Relaxed structures from a DFT study of these cases:
- the reaction Hf* + F* + HNMe2(g) → Hf(NMe2)* + HF(g) at a top Hf atom (originally bonded to 6 F; already out on the surface, 6.3 Å from its lattice site) on fluorinated monoclinic HfO2(-111), with 18.3 F per nm²
- the reaction Hf(NMe2)* + 3 F* → Hf vacancy + HfF3(NMe2)(g) at a top Hf atom (originally bonded to 6 F; already out on the surface, 6.3 Å from its lattice site) on fluorinated monoclinic HfO2(-111), with 18.3 F per nm²
- the reaction Hf* + 4 F* → Hf vacancy + HfF4(g) at a top Hf atom (originally bonded to 6 F; already out on the surface, 6.3 Å from its lattice site) on fluorinated monoclinic HfO2(-111), with 18.3 F per nm²
- the reaction Hf* + 4 F* + HNMe2(g) → Hf vacancy + HfF3(NMe2)(g) + HF(g) at a top Hf atom (originally bonded to 6 F; already out on the surface, 6.3 Å from its lattice site) on fluorinated monoclinic HfO2(-111), with 18.3 F per nm²
- the reaction Hf* + F* + Ga(NMe2)3(g) → Hf(NMe2)* + GaF(NMe2)2(g) at a top Hf atom (originally bonded to 6 F; already out on the surface, 6.3 Å from its lattice site) on fluorinated monoclinic HfO2(-111), with 18.3 F per nm²
- the reaction Hf* + 4 F* + Ga(NMe2)3(g) → Hf vacancy + HfF3(NMe2)(g) + GaF(NMe2)2(g) at a top Hf atom (originally bonded to 6 F; already out on the surface, 6.3 Å from its lattice site) on fluorinated monoclinic HfO2(-111), with 18.3 F per nm²
- a top Hf atom (originally bonded to 6 F; already out on the surface, 6.3 Å from its lattice site) carrying 1 NMe2 (the surface has 1 F fewer) on fluorinated monoclinic HfO2(-111), with 18.3 F per nm²

They can include metastable forms and reference structures, such as a clean host or a free molecule. Learned potentials proposed many of the starting structures, and made any amorphous part.

A slab (C2F47H6Hf36NO48), relaxed in r2SCAN+rVV10 with the first 48 atoms held:
140
Lattice="11.8704 0 0 -4.9449 11.0328 0 0 0 30" pbc="T T F"
F 9.338 1.95 6.002
F 3.736 5.632 6
F -1.868 9.308 6
F 6.496 1.331 6.55
F 0.893 5.012 6.549
F 7.156 8.689 6.55
F 2.478 2.904 6.79
F 8.741 6.584 6.793
F 3.136 10.257 6.793
F -0.059 2.375 6.91
F 6.208 6.051 6.912
F 0.603 9.726 6.913
F 7.902 3.656 7.112
F 2.297 7.333 7.113
F -3.308 11.009 7.113
F 10.588 0.273 7.436
F 4.982 3.952 7.436
F -0.624 7.63 7.437
O 4.238 0.622 7.831
Hf 9.644 2.478 7.787
O -1.368 4.301 7.831
Hf 4.039 6.155 7.787
O 4.898 7.978 7.832
Hf -1.566 9.832 7.787
Hf 6.326 0.195 8.047
Hf 0.721 3.875 8.045
Hf 6.986 7.552 8.046
Hf 3.796 2.488 8.232
Hf -1.809 6.166 8.234
Hf 4.457 9.844 8.233
F 8.348 0.873 8.5
F 2.743 4.551 8.499
F -2.862 8.229 8.502
Hf 0.484 0.349 8.714
Hf 6.749 4.027 8.713
Hf 1.143 7.705 8.713
F 1.806 2.053 8.871
O 5.873 2.157 8.941
F 8.072 5.729 8.873
O 0.267 5.835 8.941
F 2.467 9.407 8.875
O 6.533 9.512 8.942
O -0.677 2.062 9.205
O 5.588 5.74 9.205
O -0.017 9.419 9.206
O 8.494 3.226 9.455
O 2.889 6.904 9.455
O -2.716 10.583 9.456
O 3.812 2.916 10.167
O -1.809 6.575 10.186
O 4.488 10.278 10.171
O 6.623 0.203 10.504
O 0.989 3.883 10.493
O 7.284 7.54 10.56
O 0.213 0.262 10.805
O 6.483 3.939 10.802
O 0.873 7.617 10.812
Hf 5.499 1.97 11.099
Hf -0.141 5.672 11.118
Hf 6.175 9.335 11.135
O 4.199 0.423 11.207
Hf -0.272 2.309 11.243
O 4.862 7.776 11.222
O -1.399 4.078 11.296
Hf 5.98 5.995 11.336
Hf 0.367 9.682 11.298
Hf 8.529 3.481 11.464
Hf 2.944 7.171 11.467
Hf -2.678 10.858 11.53
O 9.66 1.7 11.588
O 4.024 5.364 11.583
O -1.567 9.047 11.559
Hf 8.403 0.104 11.733
Hf 2.763 3.753 11.736
Hf -2.825 7.474 11.799
O 1.71 1.867 12.033
O 2.429 9.194 12.003
O 8.028 5.476 12.071
O 7.273 1.937 12.317
O 1.637 5.605 12.315
O -3.944 9.305 12.356
O 4.436 2.812 12.624
O -1.16 6.467 12.687
O 5.132 10.179 12.662
F -0.245 2.632 13.33
O 0.459 10.103 13.325
O 5.989 6.398 13.366
O 2.679 0.066 13.619
F 8.812 3.623 13.645
O 3.228 7.343 13.611
O 3.093 11.006 13.835
O 2.407 3.677 13.875
O -3.243 7.34 13.885
F 0.753 7.511 14.05
Hf 2.119 9.161 14.079
Hf 1.409 1.727 14.25
O 6.452 3.795 14.233
Hf 7.627 5.448 14.152
O 0.199 0.097 14.392
Hf 2.082 5.691 14.382
Hf 7.512 1.96 14.525
Hf 4.531 3.296 14.621
F 6.181 8.734 14.616
Hf -3.5 9.375 14.619
O 5.61 1.39 14.689
O -1.469 8.9 14.734
Hf 5.178 10.732 14.719
F 0.17 5.232 14.815
Hf -1.248 6.916 14.758
F 9.627 1.641 14.861
O 4.021 5.238 15.005
Hf -0.668 10.799 15.025
Hf 4.846 7.079 15.131
F 3.24 1.781 15.329
F 3.859 9.094 15.285
F 9.31 5.435 15.382
F 0.989 9.616 15.708
F 6.622 6.136 15.77
F 0.771 2.495 15.866
F 2.389 6.972 15.9
F -2.564 10.689 16.021
F 7.571 0.618 16.191
F 8.077 8.45 16.259
F 7.602 2.94 16.371
F -0.566 7.045 16.53
F 4.956 3.122 16.599
F 5.516 10.567 16.578
F 4.791 0.413 17.01
F 4.834 7.398 16.984
Hf 6.345 1.662 17.613
H 2.237 9.827 17.73
C 2.585 10.141 18.713
H 3.67 9.999 18.75
F 6.162 3.022 18.906
N 7.176 0.5 18.995
H 2.124 9.477 19.453
C 7.507 0.836 20.374
H 8.576 0.679 20.553
H 7.263 1.874 20.586
H 6.956 0.193 21.07
